{"compound": "Rb2ScAgBr6", "space_group": "P4/mmm", "system": "P4/mmm order with 33% unlike pairs", "method": "PET-OMat-S+D3(BJ) (machine-learned potential)", "volume per atom [Å3/atom]": 32.9}
{"compound": "TaOCl₃", "space_group": "P4₂/mnm, No. 136", "system": "at 1.5 GPa", "method": "rev-vdW-DF2", "me* [m_0]": 1.04}
{"compound": "Mo₂SSe₃", "system": "two-dimensional crystal, +1.5% biaxial strain in its plane", "method": "PBEsol", "remark": "doubtful", "direction-averaged hole mass mh (harmonic mean) [m_0]": 0.605}
{"compound": "Na₂LiSbO₄", "space_group": "P6̄m2, No. 187", "system": "-1% biaxial strain in the (0001) plane", "method": "PBEsol", "strain perpendicular to the (0001) plane [%]": 0.855}